initially clean Al(111) with 3.6 Cl atoms added per nm², recoil ejection of AlCl from the surface, kick along the outward normal to the group fragment of 1 Al and 1 Cl as a whole with ligands that it shared with its neighbours, which has 8 Al-Al and 1 Cl-Al bonds to the surface and whose Al lies 3.55 Å below the highest atom, 0.83 nm² cell at 0 K by r²SCAN => pre-kick average length of its Al-Al surface bonds 2.88 Å, pre-recoil Cl–Al bond distance between the kicked species and the surface 2.28 Å, Al-Cl bond length within the group before the kick 2.51 Å, total Bader charge of the group before recoil -0.50 e, Bader partial charge on the recoil aluminum atom before it is kicked 0.37 e, average QTAIM charge of the Al atoms directly bonded to it before the impulse 0.18 e